DFT results

the reaction HCl + Ga(OH)2(OGa(OH)2(H2O))(H2O) → GaCl(OH)2(H2O) + Ga(OH)3(H2O) in water (1 M undissociated species in pure water, implicit solvent only) was studied in LC-ωPBE-D3(BJ)/SMD//B3LYP-D4 (remark: checked against only a few measurements), where its ΔG_rxn at 25 °C equals -22.4 kJ mol⁻¹. the aqueous reaction with reactants CH3C(O)OOH and Si(OH)(GeH3)2(SiH3) and products CH3COOH and Si(OH)(GeH3)2(OSiH3) (1 M undissociated species in pure water, implicit solvent only) was studied in ωB97M-V/SMD//B3LYP-D4 (remark: checked against only a few measurements), where its ΔG_rxn at 25 °C equals -522.5 kJ mol⁻¹ and its electronic reaction energy equals -529.5 kJ mol⁻¹. Within DLPNO-CCSD(T)/CBS//B3LYP-D4 plus ωB97M-V/SMD solvation, the aqueous reaction H2O2 + [Si(OH)3(OIn(OH)3)]⁻ → [In(OH)3(OOH)]⁻ + Si(OH)4 (1 M undissociated species in pure water, implicit solvent only) (remark: checked against only a few measurements) is found to have a ΔG_rxn at 25 °C of 23.8 kJ mol⁻¹. Within DLPNO-CCSD(T)/CBS//B3LYP-D4 plus ωB97M-V/SMD solvation, the aqueous reaction with reactants HF and GeH(SiH3)3 and products GeF(SiH3)3 and H2 (1 M undissociated species in pure water, implicit solvent only) (remark: checked against only a few measurements; the continuum hydrates HF too weakly) is found to have a ΔG_rxn at 25 °C of -5.6 kJ mol⁻¹. Within PBE0-D3(BJ)/SMD//B3LYP-D4, the aqueous reaction with reactants HCl and SiF2(OSiH3)2 and products SiF2Cl(OSiH3) and SiH3(OH) (1 M undissociated species in pure water, implicit solvent only) (remark: checked against only a few measurements) is found to have a ΔG_rxn at 25 °C of 26.6 kJ mol⁻¹. Within PBE0-D3(BJ)/SMD//B3LYP-D4, the aqueous reaction H2O2 + SiH(SiH3)3 → H2O + SiH(SiH3)2(OSiH3) (undissociated molecules at 1 mol/L in pure water, no explicit solvent) (remark: checked against only a few measurements) is found to have a ΔG_rxn at 25 °C of -451.6 kJ mol⁻¹. Within DLPNO-CCSD(T)/CBS//B3LYP-D4 plus ωB97M-V/SMD solvation, the aqueous reaction H3PO4 + Hf(OH)3(OAl(OH)2(H2O)) → P(O)(OH)2(OHf(OH)3) + Al(OH)3(H2O) (1 M undissociated species in pure water, implicit solvent only) (remark: checked against only a few measurements) is found to have a ΔG_rxn at 25 °C of -10.8 kJ mol⁻¹. Within DLPNO-CCSD(T)/CBS//B3LYP-D4 plus ωB97M-V/SMD solvation, the aqueous reaction H2O + SiH2(OH)(GeH3) → SiH2(OH)2 + GeH4 (undissociated molecules at 1 mol/L in pure water, no explicit solvent) (remark: checked against only a few measurements) is found to have a ΔG_rxn at 25 °C of -98.4 kJ mol⁻¹. the aqueous reaction SiF3(OSi(OSiH3)3) + H3PO4 → SiF3(OP(O)(OH)2) + Si(OH)(OSiH3)3 (1 M undissociated species in pure water, implicit solvent only) was studied in LC-ωPBE-D3(BJ)/SMD//B3LYP-D4 (remark: checked against only a few measurements), where its ΔG_rxn at 25 °C equals 21.7 kJ mol⁻¹. the aqueous reaction Si(OH)2(OSiH3)(CH(CH3)2) + HF → SiF(OH)2(CH(CH3)2) + SiH3(OH) (1 M undissociated species in pure water, implicit solvent only) was studied in PBE0-D3(BJ)/SMD//B3LYP-D4 (remark: checked against only a few measurements; the continuum hydrates HF too weakly), where its ΔG_rxn at 25 °C equals -29.5 kJ mol⁻¹. Within PBE0-D3(BJ)/SMD//B3LYP-D4, the aqueous reaction H3PO4 + Ga(OH)2(NHGa(OH)2(H2O))(H2O) → P(O)(OH)2(OGa(OH)2(H2O)) + Ga(OH)2(NH2)(H2O) (1 M undissociated species in pure water, implicit solvent only) (remark: checked against only a few measurements) is found to have a ΔG_rxn at 25 °C of -45.5 kJ mol⁻¹. Within ωB97M-V/C-PCM//B3LYP-D4, H3PO4 + Si(OH)2(OSiH3)(CH2SiH3) → Si(OH)2(CH2SiH3)(OP(O)(OH)2) + SiH3(OH) in water (1 M undissociated species in pure water, implicit solvent only) (remark: checked against only a few measurements) is found to have a ΔG_rxn at 25 °C of 5.5 kJ mol⁻¹. the aqueous reaction HF + SiF2(OH)2 → H2O + SiF3(OH) (undissociated molecules at 1 mol/L in pure water, no explicit solvent) was studied in PBE0-D3(BJ)/SMD//B3LYP-D4 (remark: checked against only a few measurements; the continuum hydrates HF too weakly), where its ΔG_rxn at 25 °C equals -18.9 kJ mol⁻¹. Within ωB97M-V/SMD//B3LYP-D4, the aqueous reaction with reactants H2O and SiH2(SiH3)2 and products SiH2(OH)(SiH3) and SiH4 (1 M undissociated species in pure water, implicit solvent only) (remark: checked against only a few measurements) is found to have a ΔG_rxn at 25 °C of -72.9 kJ mol⁻¹ and an electronic reaction energy of -57.0 kJ mol⁻¹. the aqueous reaction with reactants SiF(SiH3)3 and H2O and products HF and Si(OH)(SiH3)3 (1 M undissociated species in pure water, implicit solvent only) was studied in r²SCAN-D4/SMD//B3LYP-D4 (remark: checked against only a few measurements; the continuum hydrates HF too weakly), where its ΔG_rxn at 25 °C equals 32.1 kJ mol⁻¹. the aqueous reaction with reactants CH3C(O)OOH and Si(SiH3)4 and products CH3COOH and Si(SiH3)3(OSiH3) (1 M undissociated species in pure water, implicit solvent only) was studied in LC-ωPBE-D3(BJ)/SMD//B3LYP-D4 (remark: checked against only a few measurements), where its ΔG_rxn at 25 °C equals -458.2 kJ mol⁻¹. Within ωB97M-V/C-PCM//B3LYP-D4, the aqueous reaction with reactants HCl and Ge(OH)3(SGeH3) and products GeCl(OH)3 and SH(GeH3) (1 M undissociated species in pure water, implicit solvent only) (remark: checked against only a few measurements) is found to have a ΔG_rxn at 25 °C of -23.6 kJ mol⁻¹. the aqueous reaction Si(CH3)(OSiH3)3 + H2O → Si(OH)(CH3)(OSiH3)2 + SiH3(OH) (undissociated molecules at 1 mol/L in pure water, no explicit solvent) was studied in ωB97M-V/C-PCM//B3LYP-D4 (remark: checked against only a few measurements), where its ΔG_rxn at 25 °C equals 5.9 kJ mol⁻¹. Within DLPNO-CCSD(T)/CBS//B3LYP-D4 plus ωB97M-V/SMD solvation, the aqueous reaction H3PO4 + Nb(O)(OH)2(NHNb(O)(OH)2) → P(O)(OH)2(ONb(O)(OH)2) + Nb(O)(OH)2(NH2) (1 M undissociated species in pure water, implicit solvent only) (remark: checked against only a few measurements) is found to have a ΔG_rxn at 25 °C of -80.7 kJ mol⁻¹. Within ωB97M-V/C-PCM//B3LYP-D4, the aqueous reaction H2O + H14Si9 (SMILES [SiH2]1[SiH]2[SiH2][SiH]3[SiH2][SiH]1[SiH2][SiH]3[SiH2]2) → H16OSi9 (SMILES O[SiH]1[SiH2][SiH]2[SiH2][SiH2][SiH2][SiH]([SiH2]1)[SiH2]2) (1 M undissociated species in pure water, implicit solvent only) (remark: checked against only a few measurements) is found to have a ΔG_rxn at 25 °C of -43.9 kJ mol⁻¹. Within PBE0-D3(BJ)/SMD//B3LYP-D4, the aqueous reaction SiF3(OSiH3) + H2O2 → SiF3(OOH) + SiH3(OH) (undissociated molecules at 1 mol/L in pure water, no explicit solvent) (remark: checked against only a few measurements) is found to have a ΔG_rxn at 25 °C of 44.5 kJ mol⁻¹. Within ωB97M-V/C-PCM//B3LYP-D4, the aqueous reaction with reactants HOCl and GeH2(GeH3)2 and products HCl and GeH2(GeH3)(OGeH3) (1 M undissociated species in pure water, implicit solvent only) (remark: checked against only a few measurements) is found to have a ΔG_rxn at 25 °C of -253.0 kJ mol⁻¹. Within PBE0-D3(BJ)/SMD//B3LYP-D4, the aqueous reaction CH3C(O)OOH + GeH2F(GeH3) → CH3COOH + GeHF(OH)(GeH3) (undissociated molecules at 1 mol/L in pure water, no explicit solvent) (remark: checked against only a few measurements) is found to have a ΔG_rxn at 25 °C of -372.1 kJ mol⁻¹. the aqueous reaction with reactants H2O and Ge(SiH3)2(OSiH3)2 and products Ge(OH)(SiH3)(OSiH3)2 and SiH4 (1 M undissociated species in pure water, implicit solvent only) was studied in ωB97M-V/C-PCM//B3LYP-D4 (remark: checked against only a few measurements), where its ΔG_rxn at 25 °C equals -44.2 kJ mol⁻¹.